Computed values

[PBEsol] HfO2 (Pca2₁), (001) film, -2% biaxial strain, homogeneous switching with exchange of the polar and spacer layers (remark: not checked against measurements): energy barrier for polarization reversal = 83.0 meV per formula unit, P_s along c (ΔP/2) = 60.4 μC/cm²
[ωB97X-D3(BJ)] gaseous CuCl(CNMe), name: chloro(methyl isocyanide)copper: Cu–Cl distance = 2.099 Å, Cu–C distance (center to ligand) = 1.847 Å, C–Cu–Cl angle = 180 °
[r²SCAN+rVV10] β-Si3N4(0001) surface with OH and NH densities of 6.0 and 6.0 nm⁻², respectively, reaction O-H* + HfCp(NMe2)3 → O-Hf(NMe2)3* + CpH (HfCp(NMe2)3 = (cyclopentadienyl)tris(dimethylamido)hafnium), in-plane cell area 1.50 nm² (remark: not checked against measurements; the gaseous product is hardly bound there; the slab has a lower form): adsorbed-product state energy with respect to the isolated reactants = -0.21 eV
[r²SCAN-D4//ωB97X-D3(BJ)] the gas-phase dissociative electron attachment e⁻ + ZnCl(O2CH) → ZnCl + O2CH⁻ (remark: not checked against measurements): E_th (thermochemical, 0 K) = 0.90 eV
[r2SCAN] amorphous In-Ga-Zn-O (In:Ga:Zn = 2:1:1), In atom (bonded to 5 O; 3.88 Å from the defect) at an O vacancy (charge +2; the missing O was bonded to 1 In, 1 Ga and 2 Zn; nearest metals Zn at 1.9 Å, In at 2.4 Å, Zn at 2.8 Å, Ga at 2.8 Å and Ga at 3.6 Å) (remark: not checked against measurements; a learned potential made the glass; includes a lasting rearrangement of the glass; without the cell's charged background, about 0.2 eV higher per unit of positive charge; with the core hole its sign may differ): initial-state indium 1s core-electron binding energy minus its mean value in the film without defects = 0.19 eV, In 1s binding energy shift in the initial-state approximation, relative to the same atom without the defect = 0.23 eV
[ωB97M-V//r²SCAN+rVV10 with a CCSD(T) cluster correction] α-cristobalite SiO2(101) with 4.9 single Si-OH groups per nm², reaction O-AlEt2* + H2O + H2O → O-AlEt(OH)* + C2H6 + H2O (co-reactant's ligand exchange; following O-H* + AlEt3 → O-AlEt2* + C2H6; the grafted Al is bonded to one O and one OH of the surface), in-plane supercell area 1.63 nm² (remark: not checked against measurements): co-adsorption energy of both molecules before reaction, negative if bound = -1.40 eV, E(separated products) − E(separated reactants) = -1.91 eV, reaction energy excluding product desorption (separated reactants to adsorbed products) = -3.08 eV, total E_des of the two product gases = 1.17 eV
[r2SCAN] Ge-doped polar orthorhombic (Pca2_1) Hf0.5Zr0.5O2 with Ge on 3.12% of the cation sites and uncompensated vacancies on 3.12% of the O sites, all stresses relaxed to zero, one SQS model Zr16Hf15GeO62, homogeneous (not domain-wall) switching with polar and spacer layers swapped (remark: not checked against measurements; another path to the same state is lower): energy barrier for polarization reversal = 70.7 meV per formula unit
[ωB97X-D3(BJ)] gaseous Ga(O2CH)3⁺, doublet, rearranged, cation of: tris(formato)gallium: zero-point vibrational energy = 1.948 eV
[r²SCAN on r²SCAN+rVV10 geometries] hydrogenated amorphous Si network (H12Si108) in which 10% of the atoms are H, reaction Si-Si + H2 → Si-H + H-Si of one molecule with one Si-Si bond, cleaving one typical 2.33 Å bond, attacked Si 4-fold and leaving Si 4-fold coordinated by Si, angles to the bond at the leaving atom 89°, 111° and 134° (remark: not checked against measurements; a learned potential made the glass; some cells of the glass have a lower form): reactant complex energy with respect to the isolated molecule and the empty glass = -0.03 eV
[transition-state theory with Eckart tunneling on PW6B95-D3(BJ)//ωB97X-D3(BJ)] gas-phase silyl group transfer between SiH2Cl2 and Si2H6 producing SiH3SiH2Cl and SiH3Cl (remark: not checked against measurements): log10(k_∞/cm³ molecule⁻¹ s⁻¹) at 100 °C = -44.1, log10(k_∞/cm³ molecule⁻¹ s⁻¹) at 200 °C = -37.8, log10(k_∞/cm³ molecule⁻¹ s⁻¹) at 300 °C = -33.6, log10(k_∞/cm³ molecule⁻¹ s⁻¹) at 400 °C = -30.7
[HSE06] substitutional nitrogen impurity (N_O) in amorphous In-Ga-Zn-O of composition In:Ga:Zn = 10:1:1, site: O, original bonds: O–In 2.01 Å, O–In 2.12 Å, O–In 2.14 Å (remark: a learned potential made the glass; not checked against measurements, and a related check on crystals missed; one site in one model): V_O filling energy per ½N2 (charge 0 vacant, -1 occupied, ε_F at the CBM, negative if energy is released) = 1.81 eV, V_O filling energy per ½N2 (charge +2 vacant, -1 occupied, ε_F at the CBM, negative if energy is released) = 1.53 eV
[PBEsol on r²SCAN+rVV10 geometries] anatase TiO2 with 4 Ti replaced by Hf in a supercell of 8 formula units, single quasirandom supercell with P21 symmetry at zero stress, a ≤ b along the ideal anatase axes (remark: this method missed its lab check): electronic dielectric constant along a = 5.38, high-frequency dielectric constant along b = 5.38, high-frequency dielectric constant along c = 4.97